DFT results

Formula & Space group & Case & Theory & Remark & Result \\
\hline
a-InZnO (In:Zn = 1:5) & - & O atom (bonded to 2 In and 2 Zn; 3.40 Å from the defect) at an O vacancy (charge 0; the missing O was bonded to 4 Zn; nearest metals Zn at 1.6 Å, Zn at 1.7 Å, Zn at 1.8 Å, Zn at 2.0 Å and Zn at 3.4 Å) & r²SCAN & not checked against measurements; a learned potential made the glass; with the core hole its sign may differ & initial-state O 1s binding-energy shift (relative to its element's mean in the defect-free film) 0.24 eV; initial-state O 1s binding-energy shift (relative to the same atom without the defect) 0.06 eV \\
conversion of adsorbed C2H2 and adsorbed oxygen into adsorbed CHC and adsorbed OH on Rh(100) & - & - & rev-vdW-DF2 & - & C-H distance in the transition state (breaking bond) 1.36 Å; H-O distance in the transition state (forming bond) 1.34 Å; magnitude of the transition state's imaginary frequency (rigid slab) 1668 cm-1; net Bader charge on the adsorbate in the transition state -0.96 e; zero-point correction to the forward barrier -0.13 eV \\
4H-silicon carbide & - & substitutional scandium impurity at the silicon site adjacent to a substitutional magnesium impurity at the silicon site (ScSi–MgSi), lowest-energy configuration for each charge state & HSE06 & the spin is unsure; not checked against measurements & relaxation volume (charge 0) 16.9 Å³; slope of the formation energy with tensile biaxial strain in the (001) plane (charge 0) -482 meV/%; slope of the formation energy with tensile strain under uniaxial stress along [100] (charge 0, minimum over orientations) -192 meV/%; slope of the formation energy with tensile strain under uniaxial stress along [100] (charge 0, maximum over orientations) -189 meV/% \\
MgZnO2 & Pmc21 & Fe on Mg's site, an ordered alloy, in the growth that favours it most, with chemical potentials relative to the elements of 0 eV for Fe and -3.06 eV for Mg & r2SCAN with HSE06 band edges & the host itself is unstable; the chemical potentials are unsure; not checked against measurements & formation energy with Fermi level at valence band top (charge +1) -2.92 eV; formation energy with Fermi level at valence band top (charge 0) 0.38 eV; formation energy with Fermi level in mid gap -0.99 eV \\
a-InGaO (In:Ga = 1:5) & - & Ga atom (bonded to 4 O; 3.13 Å from the defect) at interstitial H (charge -1; as a hydroxyl; nearest metals Ga at 2.6 Å, Ga at 2.7 Å, Ga at 2.8 Å, Ga at 2.9 Å and Ga at 3.0 Å) & LAK on r2SCAN geometries & such values missed their lab check; a learned potential made the glass; metals trap two of the electrons, and in HSE06 such forms are almost never as stable as charge +1; includes a lasting rearrangement of the glass & quadrupole coupling C_Q of ⁷¹Ga 15.3 MHz \\
TiN & Fm-3m & ordered alloy with Ta on 1 of 8 Ti sites, neutral Ti7TaN8 cell of symmetry Fm-3m & r²SCAN & good to about 1 Å³ & volume change per Ta atom (from the pure host) 2.7 Å³ \\
zinc-blende AlAs & F-43m & O on As's site, charge +1, C3v symmetry, local vibrational mode: the 3rd highest of 5, mostly of atoms other than the defect's O, degenerate, in a phonon gap & r²SCAN & the structure may be metastable in r2SCAN & share of the mode's kinetic energy (on an Al 1.94 Å from the defect's O, the highest in share of 3 such) 0.18; share of the mode's kinetic energy (on an Al 1.94 Å from the defect's O, the 2nd highest in share of 3 such) 0.15; share of the mode's kinetic energy (on a nearby Al, the higher in share of 2 such) 0.07; share of the mode's kinetic energy (on an Al 1.94 Å from the defect's O, the 3rd highest in share of 3 such) 0.07; share of the mode's kinetic energy (on a nearby Al, the lower in share of 2 such) 0.06 \\
ZnInGaO4 & R3m & Re on In's site, ordered model, charge +1, 3 unpaired electrons, no free-carrier scattering, 1e20 defects/cm³, averaged over directions & r2SCAN + T-matrix and Boltzmann transport & this method missed its lab check on dopants that give free carriers; the defect's scattering is probably a little low; leaves out scattering by the defect's spin or reorientation; the real, disordered material conducts heat much less well & lattice thermal conductivity at 200 K 37.7 W/(m K); lattice thermal conductivity at 400 K 16.0 W/(m K); lattice thermal conductivity at 600 K 10.1 W/(m K) \\
zinc-blende SiGe & - & substitutional iron impurity at the silicon site (FeSi), an ordered alloy, charge -2, spin 2, about Td symmetry, nucleus: Ge with 4 Si at 2.39 to 2.40 Å, 6.06 Å from the atom with the most spin, mean of 12 alike & PBEsol on HSE06 geometries & a mean over unlike nuclei or directions; the isotropic part lacks core polarization & isotropic ⁷³Ge hyperfine coupling a -2.47 MHz; axial ⁷³Ge hyperfine coupling b (A∥ = a + 2b) -0.22 MHz \\
amorphous 1:3:2 indium-gallium-zinc oxide & - & Ga atom (bonded to 4 O; 2.53 Å from the defect) at an O vacancy (charge +2; the missing O was bonded to 1 In and 2 Ga; nearest metals Ga at 2.4 Å, In at 2.5 Å, Ga at 2.5 Å, Zn at 2.9 Å and Zn at 3.3 Å) & LAK on r2SCAN geometries & such values missed their lab check; a learned potential made the glass & quadrupole coupling C_Q of ⁷¹Ga -29.7 MHz \\
a free-standing (100) film of 6 cation layers cut from polar orthorhombic (Pca21) Hf0.5Zr0.5O2 & - & polar axis c, Hf and Zr in alternate planes, 1×2 cell, bare, doped with 2 Lu for Hf and 1 O vacancy per 51 Å² cell, dopants in the second cation layer at the face with the lower vacuum level before doping & one-shot HSE06 on r2SCAN+rVV10 orbitals and geometries & not checked against measurements; the doped film is only metastable & solution energy (taking up bixbyite Lu2O3 and giving off monoclinic HfO2) 0.383 eV per Lu \\
α-cristobalite SiO2(101) with 4.9 single silanols per nm² & - & reaction O-H* + BCl3 + pyridine → O-BCl2* + pyridine·HCl (first ligand exchange), 1.63 nm² cell & r2SCAN+rVV10 & this method missed its lab check on barriers; a higher saddle may lie on the way; the saddle covers only a later part of the step & activation barrier (from the start of the path) 0.12 eV; transition-state energy (relative to the separated reactants) -2.57 eV; overall barrier (largest rise from any state to a later one, desorption included) 1.53 eV \\
fluorinated bixbyite Y2O3(111) with 3.1 F/nm² & - & top Y atom (originally bonded to 3 O and 3 F) carrying 1 TMEDA (TMEDA = tetramethylethylenediamine), A = 1.94 nm² per surface cell & r2SCAN+rVV10 & - & Bader charge of the Y atom 2.26 e; total Bader charge of the ligands 0.06 e; outward displacement of the Y atom 0.17 Å; length of the Y atom's shortest bond to the surface 2.22 Å; number of the Y atom's remaining bonds to the surface 6 \\
H-terminated Si(111) & - & neutral N atom on Si's site, lateral cell area of 1.15 nm² & rev-vdW-DF2//r2SCAN+rVV10 & r2SCAN+rVV10 missed its lab check & segregation energy from the eighth atomic layer to the top atomic layer, with that site's H gone to the gas as ½ H2 (negative if favourable) -1.09 eV \\
θ-aluminum oxide & C2/m & vacancy on the aluminum sublattice (VAl), Al site, CN = 4 (O), d_avg = 1.77 Å, M = 2 μB (q = -1), 1 μB (q = -2), metastable at q = -2 & HISS + one-dimensional multiphonon theory with HSE06 coupling & from an extrapolated curve; other routes probably dominate; such values missed their lab check badly, and real capture can be far faster & direct multiphonon capture cross-section at 300 K (hole capture at charge -2) 8.7e-17 cm² \\
Ge & Fd-3m & Sb on Ge's site at the 90° Shockley partial, Burgers vector 1/6⟨112⟩, line along ⟨110⟩, glide plane (111), core structure: glide set, with the single-period reconstruction, one defect per 16.1 Å of line & r²SCAN & - & distance from Sb to its nearest atom (at the core, charge -1) 2.62 Å; Löwdin charge of Sb (at the core, charge -1) 0.28 e; distance of its best site from the core's centre (charge -1) 1.1 Å; excess Voronoi volume of its best site in the clean core (charge -1) 0.8 % \\
wurtzite aluminum nitride & P63mc & substitutional silicon impurity at the aluminum site adjacent to a substitutional germanium impurity at the aluminum site (SiAl–GeAl), charge +1, spin 1/2, about Cs symmetry, nucleus: N with 3 Al at 1.87 to 1.91 Å and 1 Ge at 1.96 Å, 1.96 Å from the atom with the most spin & r2SCAN on HSE06 geometries & this charge is never the stable one; in a test radical the isotropic part was over 25% off the all-electron value & isotropic ¹⁴N hyperfine coupling a 64.9 MHz; axial ¹⁴N hyperfine coupling b (A∥ = a + 2b) 6.79 MHz \\
Cr at the Σ3 (112)[1-10] symmetric tilt grain boundary in bcc Mo & - & substituting on the most open Mo site, one solute atom per 0.73 nm² & r²SCAN & this method missed its lab check & segregation energy from a substitutional site in bulk Mo (negative if bound) 0.01 eV \\
vacuum-separated ZrO2 (001) slab containing 6 cation layers and constructed from the monoclinic structure (space group P21/c) & - & bare 2×1 supercell of 54 Å² with 1 Ti substituting for Zr, dopants in the surface cation layer & r2SCAN+rVV10 & not checked against measurements; the k-mesh can miss a band edge & ionisation energy (face near the dopants) 8.02 eV; ionisation energy (far face) 8.11 eV; electron affinity (face near the dopants) 3.88 eV; electron affinity (far face) 3.98 eV; calculated band gap (counting any surface states) 4.1 eV \\
otherwise clean Si(001)-(2×1) with one P substituent in the nearest equivalent top site unbonded to the site & - & reaction SiH2Cl* → SiH2* + Cl* (decomposition of an adsorbed fragment; the group's Cl moves to a surface Si atom that is three or more bonds from its site, and its Si atom bonds to a surface Si atom that is two bonds from its site) at the two atoms of one dimer (Si-SiH2Cl and Si-Cl), lateral cell area of 2.36 nm² & rev-vdW-DF2//r2SCAN+rVV10 & not checked against measurements; the reference surface relaxed to a lower form & reaction energy (to the product, at the best site found) -0.70 eV \\
tungsten disilicide & I4/mmm & vacancy-mediated iron diffusion, substituting for W, as a complex with a vacant W site & RPBE on r2SCAN geometries & not checked against measurements; an upper bound; activation energies built on it missed their lab check & migration barrier (within the (001) plane) 6.45 eV; upper bound on the migration barrier (in all three dimensions) 7.20 eV; top of the highest hop in which the guest moves (above the lowest guest-vacancy pair) 5.20 eV \\
WCl5 on W(110) bearing a (2×1) half layer of O at threefold sites & - & coverage 0.88 per nm², reacted: split into WCl4 (on O and W) and Cl (on W), 1 W-Cl bond opened & rev-vdW-DF2 & not checked against measurements; other products may be lower & reactive adsorption energy from the gas (negative if exothermic) -3.19 eV \\
reactant complex of the gas-phase protolysis Rh(acac)(cod) + CH3CH(CH3)OH → Rh(CH3CH(CH3)O)(cod) + Hacac & - & singlet; Hacac: acetylacetone (enol), acac: acetylacetonate, cod: 1,5-cyclooctadiene & ωB97X-D3(BJ) & - & Rh-O distance (bond that the reaction breaks) 2.05 Å; Rh-O Mayer bond order (bond that the reaction breaks) 0.68; H-O distance (bond that the reaction breaks) 0.97 Å; H-O Mayer bond order (bond that the reaction breaks) 0.94; Rh-O distance (bond that the reaction forms) 3.91 Å; Rh-O Mayer bond order (bond that the reaction forms) 0.00 \\
rock salt-type ZnO:Na,In (16.7% Na, 16.7% In, relative to all cations) & - & zero pressure, one Zn32Na8In8O48 SQS & r2SCAN+rVV10 & - & volume per cation site 20.73 Å³ \\
cubic diamond (Fd-3m) with 0.781% substitution of C by Te (dopant density 1.4×10²¹ cm⁻³) & - & periodic doping, neutral charge state, lattice vectors held at pristine r2SCAN values, 3m symmetry at the dopant, SOC off & r²SCAN & not checked against measurements; another form is close in energy, and other methods may prefer it & band velocity relative to the undoped band's (corrected for the array's band folding, conduction band, at the level that one electron per dopant would reach) 0.90; spectral weight kept by the unfolded band (conduction band, at the level that one electron per dopant would reach) 66 %; share of the band on Te (conduction band, at the level that one electron per dopant would reach) 15 %; share of the band on the replaced atom before doping (conduction band, at the level that one electron per dopant would reach) 0.8 % \\
niobium monocarbide & Fm-3m & vacancy-mediated platinum diffusion, substituting for Nb, as a complex with a vacant Nb site & r²SCAN & - & Bader charge of Pt (in the lowest state) 0.44 e; magnetic moment of Pt (in the lowest state) 0 μB; relaxation volume (in the lowest state) -2.9 Å³; shortest Pt-C distance (in the lowest state) 2.17 Å \\
Rh_i in amorphous ZrO2 & - & Fermi level in the centre of the gap & PBEsol on r2SCAN geometries & not checked against measurements; a learned potential made the glass & most stable charge state 1 e \\
anatase-type TiO2 with Ti-site co-doping by 1 Be and 2 Sb per 16 formula units & - & most favorable arrangement found, P1 symmetry, no external stress, a ≤ b in the ideal anatase frame & PBEsol on r2SCAN+rVV10 geometries & not checked against measurements & mean Born effective charge of Sb along a 5.86 e; mean Born effective charge of Sb along b 5.95 e; mean Born effective charge of Sb along c 4.95 e; mean Born effective charge of Ti along a 6.04 e; mean Born effective charge of Ti along b 5.98 e; mean Born effective charge of Ti along c 5.47 e \\
amorphous In-Ga-Zn oxide (In:Ga:Zn = 5:1:6) & - & O atom (neighbours Ga at 1.94 Å (which has 5 O), In at 2.04 Å (6 O), In at 2.09 Å (5 O); 2.55 Å from the defect) at interstitial H (charge -1; as H on metal; nearest metals In at 1.8 Å, In at 1.9 Å, In at 2.8 Å, Ga at 3.1 Å and In at 3.5 Å) & HSE06 on r2SCAN geometries & such values missed their lab check; a learned potential made the glass; usually not the lowest form at this charge; includes a lasting rearrangement of the glass & quadrupole coupling C_Q of ¹⁷O 5.34 MHz; field-gradient asymmetry η 0.52 \\
monoclinic hafnia & P21/c & substitutional lutetium impurity at the hafnium site adjacent to a substitutional carbon impurity at the oxygen site (LuHf–CO), charge +2, spin 1/2, on the O site with 3 Hf at a mean 2.08 Å, about C1 symmetry, nucleus: Hf with 6 O at 2.06 to 2.22 Å and 1 C at 2.30 Å, 2.3 Å from the atom with the most spin & DD-PBE0 on HSE06 geometries & - & net spin on the atom (in its Voronoi cell) 0.097 electrons \\
P42/nmc tetragonal Hf0.5Zr0.5O2, Ga on 12.5% of cation sites, compensating O vacancies on 3.12% of O sites & - & epitaxially strained to the (001) plane of the polar phase at -2% biaxial strain, in its own lowest-energy orientation, single Hf14Zr14Ga4O62 SQS & r2SCAN+rVV10 & the tetragonal cell is distorted, and is tetragonal only on average & mean Bader charge of Ga 1.99 e \\
RhSi & Pnma & Ar trapped at a vacancy of Si & r2SCAN+rVV10 on rescaled r2SCAN geometries & not checked against measurements; the small cell strains the interstitial, raising its energy & log10 of the vacancies per host atom needed to trap half of the Ar (100 °C) -66.6; log10 of the vacancies per host atom needed to trap half of the Ar (400 °C) -37.1; log10 of the vacancies per host atom needed to trap half of the Ar (800 °C) -23.4 \\